Q: What does r2SCAN+rVV10 give for an isolated slab with 5 metal-atom layers built from bulk ferroelectric Pca21 Hf0.5Zr0.5O2 in the (111) orientation (P_s along c, interleaved Hf and Zr atomic layers, H⁺(ads) on the negative surface and OH⁻(ads) on the positive, 1 each per 45 Å² cell) (remark: not checked against measurements)?
A: The surface stress along the cell's 7.14 Å edge (positive if tensile) is 5.31 N/m, the surface stress perpendicular to the cell's 7.14 Å edge (positive if tensile) is 2.90 N/m and the magnitude of the shear surface stress along the cell's 7.14 Å edge is 0.14 N/m.